rSCAN predicts that Ti8C5 (R-3m) (8 GPa) has a density of states within about 0.4 eV of the Fermi energy of 0.458 states/eV per atom. HSE06 hybrid DFT gives BiCuCs2F6 (Fm-3m) a theoretical direct gap Eg,dir of 3.094 eV. r2SCAN meta-GGA gives Cd4Se2STe (Pmm2) (+1.5% [100] uniaxial strain) (remark: doubtful) a mh* (harmonic average over directions) of 0.259 mₑ. In experiments on ZrCaO3 (perovskite, Pnma), the formation enthalpy is -1766.9 kJ/mol (298.15 K). r2SCAN meta-GGA gives cubic ZrCaO3 (starting from the Pm-3m structure) (remark: doubtful: it includes the strain energy of another functional's geometry) a formation energy per atom of -3.45 eV/atom.